First-principles data

## Si(100)-(2×1) with two H per dimer, one on each dimer atom, reaction Si-H* + SiMe3(NMe2) → Si-SiMe3* + HNMe2 (SiMe3(NMe2) = (dimethylamino)trimethylsilane), 1.18 nm² cell, gas at 10 Pa
transition-state theory on HSE06-D3(BJ)//r2SCAN+rVV10 results
remark: r2SCAN+rVV10 missed its lab check on sticking probabilities
log10 of the site-normalized net reaction rate in s⁻¹ at 150 °C, with competing channels neglected: -10.7
log10 of the site-normalized net reaction rate in s⁻¹ at 250 °C, with competing channels neglected: -9.0
log10 of the site-normalized net reaction rate in s⁻¹ at 350 °C, with competing channels neglected: -7.9
log10 of the site-normalized net reaction rate in s⁻¹ at 450 °C, with competing channels neglected: -7.0

## hydroxylated m-ZrO2(-111), bridging OH coverage 4.5 nm⁻², reaction butanal → C4H7O* + H* (as an enolate), 1.33 nm² cell, gas at 10 Pa
transition-state theory on HSE06-D3(BJ)//r2SCAN+rVV10 results
remark: r2SCAN+rVV10 missed its lab check on sticking probabilities; a by-product's leaving isn't counted; includes a rearrangement of the surface; the product can fall back, so it assumes a further step that takes 1 s; with estimated vibrations
log10 of the site-normalized net reaction rate in s⁻¹ at 150 °C, with competing channels neglected: -3.8
log10 of the site-normalized net reaction rate in s⁻¹ at 250 °C, with competing channels neglected: -5.7
log10 of the site-normalized net reaction rate in s⁻¹ at 350 °C, with competing channels neglected: -7.1
log10 of the site-normalized net reaction rate in s⁻¹ at 450 °C, with competing channels neglected: -8.1

## bare tungsten(110), reaction [C2H3O2]* + Ta(NMe2)5 → NMe2* + [C2H3O2]Ta(NMe2)4* (Ta(NMe2)5 = pentakis(dimethylamido)tantalum) at a full inhibitor layer of acetic acid (bound by AcOH → C2H3O2* + ½ H2; 7.4 per nm²), 1.48 nm² cell, gas at 10 Pa
transition-state theory on r2SCAN+rVV10 results
remark: not checked against measurements; a surface atom is drawn up, over an unknown barrier; from a constrained structure, not a true saddle; the final products' energy is unknown; with estimated vibrations
log10 of the site-normalized net reaction rate in s⁻¹ at 150 °C, with competing channels neglected: -93.8
log10 of the site-normalized net reaction rate in s⁻¹ at 250 °C, with competing channels neglected: -77.1
log10 of the site-normalized net reaction rate in s⁻¹ at 350 °C, with competing channels neglected: -65.7

## amorphous Al2O3 with 7.2 OH per nm², reaction O-[C4H12NSi]* + MoCp2H2 → O-MoH(C5H5)2* + [C4H12NSi]H (MoCp2H2 = bis(cyclopentadienyl)dihydridomolybdenum) at a full inhibitor layer of bis(dimethylamino)dimethylsilane (bound by SiMe2(NMe2)2 + H* → SiC4H12N* + C2H7N; 1.8 per nm²), less one molecule per cell,, 1.11 nm² cell, gas at 10 Pa
transition-state theory on ωB97M-V//r2SCAN+rVV10 results
remark: not checked against measurements; from a constrained structure, not a true saddle; one patch of a glass that a learned potential made; the slab has a lower form; with estimated vibrations
log10 of the site-normalized net reaction rate in s⁻¹ at 150 °C, with competing channels neglected: -28.7
log10 of the site-normalized net reaction rate in s⁻¹ at 250 °C, with competing channels neglected: -23.0
log10 of the site-normalized net reaction rate in s⁻¹ at 350 °C, with competing channels neglected: -19.5